First-principles data

ilmenite-type LN, -1.2% (0001) biaxial strain by PBE => ΔE vs. the undeformed cell 3.301 meV per atom, mean in-plane stress σ_∥ (positive = tensile) -3.502 GPa